Computed values

Q: What does r2SCAN give for Zr$_{4}$GaSnN$_{2}$ (space group P$\bar{6}$m2, no. 187)?
A: The average Bader charge of Zr is 1.52 e, the average Bader charge of Ga is -1.15 e, the average Bader charge of Sn is -1.02 e and the average Bader charge of N is -1.97 e.

Task: estimate the r2SCAN+rVV10 result for Sr2RhPdBi4 (space group Amm2).
Answer: cell volume per atom 28.8 A^3/atom

Q: What does r2SCAN give for Zr$_{2}$PdPt (space group Pmn2$_{1}$, no. 31)?
A: The average Bader charge of Zr is 1.70 e, the average Bader charge of Pd is -1.41 e and the average Bader charge of Pt is -1.98 e.

Q: What does r2SCAN give for Rb$_{3}$AsO$_{3}$ (space group P2$_{1}$3, no. 198)?
A: The mean Bader atomic volume of rubidium is 26.7 Å³, the mean Bader atomic volume of arsenic is 23.0 Å³ and the mean Bader atomic volume of oxygen is 17.7 Å³.

Q: What does r2SCAN + spin-orbit coupling give for KAgLa$_{2}$Br$_{8}$ (space group P2/m, no. 10)?
A: The magnitude of the valence-band spin splitting is 0.00 meV, the coefficient α of the SOC-induced valence-band spin splitting is 0.00 eV Å, the conduction band spin-splitting energy is 0.00 meV and the conduction-band spin-splitting constant α is 0.00 eV Å.

Task: estimate the HSE06 result for KNa$_{2}$Ag$_{3}$P$_{2}$ (space group R$\bar{3}$m, no. 166).
Answer: calculated E$_{g}$^dir 1.24 eV and calculated SOC-corrected band gap 1.12 eV

Task: estimate the r2SCAN result for SrIrGe$_{2}$ (space group Cmcm, no. 63).
Answer: Fermi-level density of states 0.40 per eV per atom

Q: What does r2SCAN+rVV10 give for C4H14Br4N2Pb (space group P-1)?
A: The C11 is 31.8 GPa, the C12 is 20.1 GPa, the C13 is 12.1 GPa, the C22 is 35.0 GPa, the C23 is 12.2 GPa and the C33 is 25.0 GPa.

Task: estimate the r2SCAN+rVV10 result for Fr$_{4}$AmO$_{4}$ (space group C2/m, no. 12).
Answer: enthalpy of formation -1.88 eV/atom

Task: estimate the r2SCAN result for LaCo$_{2}$Ga$_{5}$ (space group Immm, no. 71).
Answer: net magnetic moment μ 0.00 Bohr magnetons per atom

Task: estimate the r2SCAN+U shifted to the HSE06 gap result for Mn2Ti3Sb(PO4)6 (space group R3).
Answer: refractive index for 589 nm light polarised normal to the c axis 1.82 and refractive index for 589 nm light polarised parallel to the c-axis 1.98

Task: estimate the r2SCAN+U result for CaNiP2O7 (space group P-1).
Answer: hole mass 49° off the ab-plane normal 6.9 m0 and hole effective mass m$_{h}$* at 27° from [010] 30 m0